Calculated properties

GGA-PBE run on Ti₆WTaC₈ in P2/m, No. 10 (remark: doubtful: it includes the strain energy of another functional's geometry) finished: alloy formation enthalpy from the R3̄m parent compounds WTi₃C₄ and TaTi₃C₄ = 0.720 meV atom⁻¹